1. (010)-oriented In4Au5Co surface (Cm, No. 8), 4.4 Å thick layer: DFT (r2SCAN) D(E) averaged from about 0.2 eV below to about 0.2 eV above E_F 0.491 states/eV per atom
2. ZnCuNiRh (F-43m, No. 216), Co-for-Cu substitution, 1-in-8 replacement: optPBE-vdW D(E) averaged from about 0.4 eV below to about 0.4 eV above E_F 1.135 states/eV per atom, DOS spin polarization near E_F -27.79 %, net magnetic moment of the simulation cell (spin only) 6.446 Bohr magnetons, largest local magnetic moment (spin contribution) 2.039 Bohr magnetons